Formula, Symmetry, System, Theory, Remark, Result, measured
W2Ir3Ru3, P-3m1, -, MACE-MPA-0 (machine-learned potential), without LO-TO splitting, highest optical phonon frequency at Γ 219 cm^-1, -
InGaO3 II, -, +1.12% [11-20]/[0001] shear strain, HSE06, -, "computed direct gap E_g,dir 3.512 eV; strain energy per atom 0.454 meV per atom; shear stress σ_s 1.135 GPa", "unstrained InGaO3 (β-Ga2O3 type, C2/m): band gap 3.3 eV (approximate)"
Sc2AlSi2, "Immm, #71", -, r2SCAN+SOC, -, average volume per atom 17.5 Å³ per atom, -
LaRuSi2, Cmcm, -, PBEsol, -, mean density of states in a window of roughly ±0.2 eV centred on E_F 0.741 states/eV per atom, -
Sc2Ti2O7, Fd-3m, at 8 GPa, HSE06, -, "computed direct gap E_g,dir 4.031 eV", -
CBrN, "Imm2, #44", -, HSE06+D3, -, CBM effective mass 0.74 m_e, -
Sc2BiSbS6, "Cm, #8", -, r2SCAN+D3(BJ), -, average volume per atom 23.0 Å³ per atom, -
C10H10Br2N2, P-1, -, r2SCAN+D3(BJ), -, CBM effective mass 2.07 m_e, -
GdSc2ZnN, P4/mmm, -, PBEsol, -, average volume per atom 18.2 Å³ per atom, -
Pb2BiTaO6, "C2/m, #12", "(100) biaxial strain, ε = -1%", PBEsol, -, longest center-to-vertex distance in the Pb coordination polyhedron 2.617 Å; strain perpendicular to the (100) plane 0.763 %, -
HfNiGa, "P-62m, #189", -, r²SCAN, -, mean density of states in a window of roughly ±0.2 eV centred on E_F 0.275 states/eV per atom, -
Cd3Zn3S2Se4, "Pm, #6", "(001) biaxial strain, ε = -0.8%", Stillinger-Weber (force field), -, average volume per atom 23.8 Å³ per atom, -